compound  symmetry  method  shear modulus [GPa]  modulus of elasticity in tension [GPa]
gadolinium iridium boride (GdIr3B2)  P6/mmm  r2SCAN meta-GGA  142  362
lithium gadolinium telluride (LiGdTe2)  R-3m  r2SCAN meta-GGA  19  48
strontium gallium arsenide (SrGa2As2)  P2/m  r2SCAN meta-GGA  41  99
In6PtGe2O9  Fm-3m  r2SCAN meta-GGA  56  149
intermetallic LuMgPb  I4/mmm  r2SCAN meta-GGA  38  94
magnesium cadmium oxide (Mg3CdO4)  Cm  r2SCAN meta-GGA  39  104
Ra2CuO2Cl  R-3m  r²SCAN+U+rVV10  13  35
intermetallic Ag6Au3In  P2_1/m  r2SCAN meta-GGA  24  66